| formula | case | theory | remark | result |
|---|---|---|---|---|
| AlN(0001), with three F for every four top Al atoms | C atom (in C2H5; bonded to 3 H and C, and to Al of the surface) of reacted ZnEt2 (split into C2H5Zn (on F) and C2H5 (on Al)), coverage 1.00 per nm² | r²SCAN ΔSCF on r²SCAN+rVV10 geometries | its lab check passed, but had no case like this; the slab has an unscreened polarization field; the slab's own field lowers the top's lines by roughly 0.55 eV against the substrate's; other products may be lower | EB(C 1s) (adsorbate-free surface E_vac = 0, calibrated to one experimental line) 290.83 eV |
| hydroxylated monoclinic HfO2(-111) surface (2.3 terminal OH/nm², 2.3 bridging OH/nm²) | C atom (in C4H12N2Sb; bonded to 3 H and N; 1.1 Å above the adsorbate-free surface's top heavy atom; one of 3 alike) of the adsorbed product of the step O-H* + Sb(NMe2)3 → O-Sb(NMe2)2* + HNMe2, coverage = 0.76/nm2 | HSE06 ΔSCF on r²SCAN+rVV10 geometries | its lab check passed, but had no case like this; the product may have lower forms; less sure, as electrons probably drifted into a level that the hole pulls down | EB(C 1s) (adsorbate-free surface E_vac = 0, calibrated to one experimental line) 290.84 eV |
| bare monoclinic ZrO2(-111) | C atom (in CF; bonded to F, and to O and Zr of the surface) of reacted CF2 (split into CF (on O and Zr) and F (on Zr)), coverage 0.75 per nm² | r²SCAN ΔSCF on r²SCAN+rVV10 geometries | its lab check passed, but had no case like this; other products may be lower; less sure, as electrons probably drifted into a level that the hole pulls down | EB(C 1s) (adsorbate-free surface E_vac = 0, calibrated to one experimental line) 293.38 eV |
| bare (111)-oriented iridium surface | C atom (bonded to H and 2 C, and to Ir of the surface; one of 3 alike) of intact adsorbed HfCp(NMe2)3, coverage = 0.98/nm2 | r²SCAN ΔSCF on r²SCAN+rVV10 geometries | its lab check passed, but had no case like this; partly dissociated, with a bond stretched by over 18% | BE(C 1s) relative to the Fermi edge with single-line experimental calibration 283.61 eV |
| α-cristobalite SiO2(101) with OSiMe3 and OH coverages of 2.4 and 2.4 nm⁻² | C atom (in a molecule with no bond to the surface; bonded to 3 H and C; 2.2 Å above the adsorbate-free surface's top heavy atom) of intact adsorbed Hf(MeCp)2Me(OMe), coverage = 0.61/nm2 | r²SCAN ΔSCF on r²SCAN+rVV10 geometries | its lab check passed, but had no case like this; one of several forms of this termination | EB(C 1s) (adsorbate-free surface E_vac = 0, calibrated to one experimental line) 289.68 eV |
| surface-hydroxylated anatase TiO2(001) (4.7 OH_t/nm²) | C atom (bonded to 3 H and Si; one of 3 alike) of intact adsorbed trimethyl(pyrrolidino)silane, coverage = 0.78/nm2 | PBEsol ΔSCF on r²SCAN+rVV10 geometries | its lab check passed, but had no case like this; the real surface's full reconstruction is left out; at best metastable, as a reacted form is lower | EB(C 1s) (adsorbate-free surface E_vac = 0, calibrated to one experimental line) 289.37 eV |
| amorphous Al2O3 with 7.2 OH per nm² | C atom (bonded to 2 H, O and C; one of 4 alike) of intact adsorbed Si(OEt)4, coverage 0.45 per nm² | HSE06 ΔSCF on r²SCAN+rVV10 geometries | its lab check passed, but had no case like this; one small patch, and a learned potential made the glass; the surface is metastable, as it has a lower form | EB(C 1s) (adsorbate-free surface E_vac = 0, calibrated to one experimental line) 292.16 eV |